At the r2SCAN meta-GGA level, terbium dialuminide (TbAl₂) [Fd3̄m] shows a V/N of 20.2 A^3/atom.
According to r2SCAN with the coupling to phonons, pentamagnesium digallide (Mg₅Ga₂) [Ibam] has a r2SCAN electronic specific heat coefficient γ, including any spin-orbit correction of 7.65 mJ/(mol K²).
According to linear response in r2SCAN, Pd₃Ge₄ [R3̄m] has a dimensionless e-ph coupling constant of 1.14.
According to r2SCAN meta-GGA, the (101) surface of ScVP [Pnma] has a work function Φ of 3.25 eV.